VCuPd2 in P4/mmm, No. 123 by SevenNet-0 (machine-learned potential) (remark: doubtful: the cell and its end members may not have kept one structure) => excess enthalpy over a mechanical mixture of P4/mmm VCu3 and P4/mmm VPd3 -34.51 meV per atom